Computed values

formula  space group  case  functional  formation energy with Fermi level at valence band top (charge 0) [eV]  formation energy with Fermi level at valence band top (charge -1) [eV]
3R-molybdenum disulfide  No. 160  substitutional niobium on the molybdenum site (Nb_Mo), in the growth that favours it most  r2SCAN+rVV10 with HSE06 band edges  0.12  0.20